Crystal, Space group, Method, Calculated largest gap near EF [eV], Calculated E_LUMO − E_HOMO [eV]
GeSi5N8, "I-4, #82", HSE06@PBE, 5.048, 5.048
HfZrS4, "P-3m1, #164", HSEsol, 1.389, 1.389